Calculated properties

gas-phase dissociative ionization e⁻ + AlCpH2 → AlH2 + Cp⁺ + 2 e⁻ by PBE0-D3(BJ)//ωB97X-D3(BJ) (remark: not checked against measurements) => thermodynamic threshold (T = 0 K) 11.58 eV
dissociative (e,2e) reaction of gas-phase PbOF leading to neutral PbO and the F⁺ ion by B2GP-PLYP-D3(BJ)//ωB97X-D3(BJ) (remark: not checked against measurements) => thermodynamic threshold (T = 0 K) 19.88 eV
the gas-phase dissociative ionization e⁻ + SiCl(OH) → Si(OH)⁺ + Cl + 2 e⁻ by CCSD(T)//ωB97X-D3(BJ) (remark: not checked against measurements) => thermodynamic threshold (T = 0 K) 11.23 eV
dipolar dissociation (DD) channel e⁻ + InCl(NH3) → Cl⁻ + [In(NH3)]⁺ + e⁻ (gas phase) by r2SCAN-D4//ωB97X-D3(BJ) (remark: not checked against measurements) => thermodynamic threshold (T = 0 K) 6.04 eV
gas-phase dissociative electron attachment e⁻ + Hhfac → hfac + H⁻, parent molecule: hexafluoroacetylacetone (enol), hfac: the neutral radical of the hexafluoroacetylacetonato ligand by ωB97M-V//ωB97X-D3(BJ) (remark: not checked against measurements) => thermodynamic threshold (T = 0 K) 3.42 eV
the gas-phase dissociative electron attachment e⁻ + HfO(OH) → HfO + OH⁻ by CCSD(T)//ωB97X-D3(BJ) (remark: not checked against measurements) => thermodynamic threshold (T = 0 K) 2.81 eV
the gas-phase dissociative electron attachment e⁻ + S(OH)(OEt) → S(OEt)⁻ + OH by CCSD(T)//ωB97X-D3(BJ) (remark: not checked against measurements) => thermodynamic threshold (T = 0 K) 1.42 eV
gas-phase dissociative electron attachment e⁻ + InH(OtBu) → InH⁻ + OtBu by PBE0-D3(BJ)//ωB97X-D3(BJ) (remark: not checked against measurements) => thermodynamic threshold (T = 0 K) 1.50 eV